DFT results

Compound  Case  Functional  Remark  Result
amorphous Ga-Zn oxide (Ga:Zn = 5:1)  O atom (bonded to 2 Ga; 3.69 Å from the defect) at an O vacancy holding one H (charge +1; as H on metal; the missing O was bonded to 3 Ga; nearest metals Ga at 1.8 Å, Ga at 2.3 Å, Ga at 3.1 Å, Zn at 3.1 Å and Ga at 3.5 Å)  HSE06 on r²SCAN geometries  such values missed their lab check; a learned potential made the glass  quadrupole coupling C_Q of ¹⁷O -5.53 MHz
amorphous 2:1:3 indium-gallium-zinc oxide  O atom (bonded to 2 In and 1 Zn; 1.63 Å from the defect) at interstitial H (charge -1; as a hydroxyl; nearest metals Ga at 2.3 Å, In at 2.7 Å, Zn at 2.7 Å, In at 2.9 Å and In at 3.0 Å)  LAK on r²SCAN geometries  such values missed their lab check; a learned potential made the glass; the structure isn't a minimum in HSE06; it may ionize in a larger cell; metals trap two of the electrons, and in HSE06 such forms are almost never as stable as charge +1  quadrupole coupling C_Q of ¹⁷O 3.14 MHz
amorphous In-Ga-O with In:Ga = 1:1  O atom (bonded to 4 In at 2.10 to 2.59 Å), defect-free, quenched sample 5  r²SCAN with semicore states  such values missed their lab check; a learned potential made the glass  quadrupole coupling C_Q of ¹⁷O 4.53 MHz
amorphous Ga-Zn-O with Ga:Zn = 1:2  O atom (bonded to 2 Ga; to 2 Ga and 1 Zn without the defect; 1.49 Å from the defect) at interstitial H (charge +1; as a hydroxyl; nearest metals Ga at 2.3 Å, Zn at 2.4 Å, Ga at 2.4 Å, Ga at 2.6 Å and Zn at 2.7 Å)  r²SCAN  such values missed their lab check; a learned potential made the glass  quadrupole coupling C_Q of ¹⁷O -3.70 MHz; field-gradient asymmetry η 0.55
amorphous 1:4:1 indium-gallium-zinc oxide  O atom (bonded to 1 In, 1 Ga and 1 Zn; 3.76 Å from the defect) at interstitial H (charge +1; as a hydroxyl; nearest metals Ga at 2.3 Å, In at 2.8 Å, Ga at 3.0 Å, Zn at 3.1 Å and Ga at 3.2 Å)  LAK on r²SCAN geometries  such values missed their lab check; a learned potential made the glass; includes a lasting rearrangement of the glass  quadrupole coupling C_Q of ¹⁷O 4.83 MHz
amorphous 1:1:2 indium-gallium-zinc oxide  O atom (bonded to 1 In and 2 Zn; 2.28 Å from the defect) at an O vacancy (charge +2; the missing O was bonded to 2 In and 2 Zn; nearest metals Zn at 2.3 Å, In at 2.3 Å, In at 2.4 Å, Zn at 2.9 Å and Zn at 3.2 Å)  HSE06 on r²SCAN geometries  such values missed their lab check; a learned potential made the glass; includes a lasting rearrangement of the glass  quadrupole coupling C_Q of ¹⁷O 3.43 MHz
amorphous In-Ga-O with In:Ga = 1:5  O atom (bonded to 1 In and 2 Ga; 3.91 Å from the defect) at interstitial H (charge +1; as a hydroxyl; nearest metals Ga at 2.3 Å, Ga at 2.6 Å, Ga at 2.8 Å, Ga at 2.8 Å and Ga at 2.8 Å)  LAK on r²SCAN geometries  such values missed their lab check; a learned potential made the glass  quadrupole coupling C_Q of ¹⁷O 6.52 MHz
amorphous In-Zn-O with In:Zn = 2:1  O atom (bonded to 3 In and 1 Zn at 2.06 to 2.18 Å), defect-free, quenched sample 5  LAK on r²SCAN geometries  such values missed their lab check; a learned potential made the glass  quadrupole coupling C_Q of ¹⁷O -2.67 MHz
amorphous In-Zn oxide (In:Zn = 1:5)  O atom (bonded to 2 In and 2 Zn at 2.02 to 2.23 Å), defect-free, quenched sample 4  LAK on r²SCAN geometries  such values missed their lab check; a learned potential made the glass  quadrupole coupling C_Q of ¹⁷O 2.21 MHz
amorphous In-Ga-O with In:Ga = 3:1  O atom (bonded to 3 In; 2.84 Å from the defect) at an O vacancy (charge 0; the missing O was bonded to 4 In; nearest metals In at 1.5 Å, In at 2.2 Å, In at 2.2 Å, In at 2.5 Å and In at 3.7 Å)  HSE06 on r²SCAN geometries  such values missed their lab check; a learned potential made the glass  quadrupole coupling C_Q of ¹⁷O 5.36 MHz
amorphous In-Zn-O with In:Zn = 1:1  O atom (bonded to 2 In and 2 Zn at 1.97 to 2.27 Å), defect-free, quenched sample 6  r²SCAN with semicore states  such values missed their lab check; a learned potential made the glass  quadrupole coupling C_Q of ¹⁷O 3.89 MHz
a-InGaZnO4 (cooling rate 3 K/ps)  O atom (neighbours Ga at 1.86 Å (which has 4 O), Ga at 1.87 Å (5 O), In at 2.17 Å (6 O); 2.9 Å from the defect) at an O vacancy holding one H (charge +1; as H on metal; the missing O was bonded to 1 In, 1 Ga and 1 Zn; nearest metals Zn at 1.8 Å, In at 2.0 Å, Ga at 2.5 Å, Ga at 3.3 Å and In at 3.7 Å)  LAK on r²SCAN geometries  such values missed their lab check; a learned potential made the glass; the sign means little, as η is near 1  quadrupole coupling C_Q of ¹⁷O -3.92 MHz; field-gradient asymmetry η 0.92
amorphous Ga-Zn-O with Ga:Zn = 1:5  O atom (bonded to 3 Ga; 3.87 Å from the defect) at interstitial H (charge +1; as a hydroxyl; nearest metals Ga at 2.5 Å, Zn at 2.6 Å, Zn at 2.9 Å, Zn at 2.9 Å and Zn at 3.0 Å)  r²SCAN  such values missed their lab check; a learned potential made the glass  quadrupole coupling C_Q of ¹⁷O 6.04 MHz; field-gradient asymmetry η 0.38
Ga2O3 (amorphous)  O atom (bonded to 3 Ga; 3.22 Å from the defect) at an O vacancy (charge +2; the missing O was bonded to 3 Ga; nearest metals Ga at 1.9 Å, Ga at 2.2 Å, Ga at 2.9 Å, Ga at 3.0 Å and Ga at 3.2 Å)  r²SCAN  such values missed their lab check; a learned potential made the glass; includes a lasting rearrangement of the glass  quadrupole coupling C_Q of ¹⁷O 6.21 MHz; field-gradient asymmetry η 0.34
amorphous 2:3:1 indium-gallium-zinc oxide  O atom (neighbours Ga at 1.83 Å (which has 4 O), In at 2.11 Å (5 O), In at 2.13 Å (4 O); 2.59 Å from the defect) at an O vacancy holding one H (charge +1; as H on metal; the missing O was bonded to 3 In; nearest metals In at 2.0 Å, In at 2.1 Å, In at 2.4 Å, Ga at 3.1 Å and Zn at 3.3 Å)  LAK on r²SCAN geometries  such values missed their lab check; a learned potential made the glass  quadrupole coupling C_Q of ¹⁷O 4.82 MHz; field-gradient asymmetry η 0.60
In2O3 (amorphous)  O atom (bonded to 3 In; 3.61 Å from the defect) at interstitial H (charge -1; as a hydroxyl; nearest metals In at 2.6 Å, In at 2.7 Å, In at 2.8 Å, In at 3.5 Å and In at 3.6 Å)  r²SCAN  such values missed their lab check; a learned potential made the glass; the structure isn't a minimum in HSE06; it may ionize in a larger cell; metals trap two of the electrons, and in HSE06 such forms are almost never as stable as charge +1; includes a lasting rearrangement of the glass  quadrupole coupling C_Q of ¹⁷O 5.65 MHz; field-gradient asymmetry η 0.62
amorphous In-Zn-O with In:Zn = 1:2  O atom (bonded to 4 Zn; 2.92 Å from the defect) at interstitial H (charge -1; as H on metal; nearest metals Zn at 1.6 Å, Zn at 1.8 Å, Zn at 2.5 Å, In at 2.9 Å and Zn at 3.3 Å)  r²SCAN  such values missed their lab check; a learned potential made the glass; usually not the lowest form at this charge  quadrupole coupling C_Q of ¹⁷O -1.55 MHz; field-gradient asymmetry η 0.17
amorphous 10:1:1 indium-gallium-zinc oxide  O atom (bonded to 3 In and 1 Ga at 1.84 to 2.36 Å), defect-free, quenched sample 7  r²SCAN with semicore states  such values missed their lab check; a learned potential made the glass  quadrupole coupling C_Q of ¹⁷O -2.24 MHz
amorphous In-Ga-O with In:Ga = 1:2  O atom (bonded to 4 Ga; to 3 Ga without the defect; 3.19 Å from the defect) at an O vacancy (charge 0; the missing O was bonded to 2 Ga; nearest metals Ga at 1.6 Å, Ga at 1.7 Å, Ga at 2.6 Å, In at 3.3 Å and In at 3.5 Å)  r²SCAN  such values missed their lab check; a learned potential made the glass  quadrupole coupling C_Q of ¹⁷O -3.99 MHz; field-gradient asymmetry η 0.73
amorphous In-Ga-Zn oxide (In:Ga:Zn = 4:1:1)  O atom (bonded to 4 In and 1 Zn; 3.24 Å from the defect) at an O vacancy holding one H (charge -1; as H on metal; the missing O was bonded to 4 In; nearest metals In at 1.9 Å, In at 1.9 Å, In at 2.2 Å, In at 2.7 Å and In at 3.9 Å)  LAK on r²SCAN geometries  such values missed their lab check; a learned potential made the glass; it may ionize in a larger cell; metals trap two of the electrons, and in HSE06 such forms are almost never as stable as charge +1  quadrupole coupling C_Q of ¹⁷O 1.19 MHz
amorphous In-Zn oxide (In:Zn = 5:1)  O atom (bonded to 3 In and 2 Zn; 3.33 Å from the defect) at an O vacancy (charge +2; the missing O was bonded to 4 In; nearest metals In at 2.4 Å, In at 2.4 Å, In at 2.5 Å, In at 2.6 Å and Zn at 3.7 Å)  LAK on r²SCAN geometries  such values missed their lab check; a learned potential made the glass  quadrupole coupling C_Q of ¹⁷O 2.50 MHz
amorphous In-Ga-O with In:Ga = 2:1  O atom (bonded to 2 In and 2 Ga; 3.63 Å from the defect) at an O vacancy holding one H (charge -1; as H on metal; the missing O was bonded to 2 In and 1 Ga; nearest metals Ga at 1.5 Å, In at 2.0 Å, In at 2.6 Å, In at 3.2 Å and Ga at 3.2 Å)  r²SCAN  such values missed their lab check; a learned potential made the glass; it may ionize in a larger cell; metals trap two of the electrons, and in HSE06 such forms are almost never as stable as charge +1; the sign means little, as η is near 1  quadrupole coupling C_Q of ¹⁷O 2.02 MHz; field-gradient asymmetry η 0.98
amorphous Ga-Zn oxide (Ga:Zn = 1:1)  O atom (bonded to 1 Ga and 2 Zn; 2.97 Å from the defect) at interstitial H (charge -1; as H on metal; nearest metals Zn at 1.6 Å, Zn at 1.7 Å, Ga at 3.2 Å, Ga at 3.2 Å and Ga at 3.5 Å)  HSE06 on r²SCAN geometries  such values missed their lab check; a learned potential made the glass; usually not the lowest form at this charge; includes a lasting rearrangement of the glass  quadrupole coupling C_Q of ¹⁷O 5.59 MHz
amorphous 5:1:3 indium-gallium-zinc oxide  O atom (bonded to 3 In and 1 Zn; 3.86 Å from the defect) at interstitial H (charge +1; as a hydroxyl; nearest metals Zn at 2.4 Å, Zn at 2.5 Å, Zn at 2.5 Å, In at 2.6 Å and In at 2.7 Å)  HSE06 on r²SCAN geometries  such values missed their lab check; a learned potential made the glass; the structure isn't a minimum in HSE06; includes a lasting rearrangement of the glass  quadrupole coupling C_Q of ¹⁷O -2.88 MHz